DFT results

At the DFT (r2SCAN) level, the neutral N interstitial in hexagonal SrMg3Ag2 (P6/mmm, no. 191) (cell size N_atoms = 36) shows a density of electronic states g(E) within roughly 0.4 eV on either side of the Fermi level of 0.451 states/eV per atom.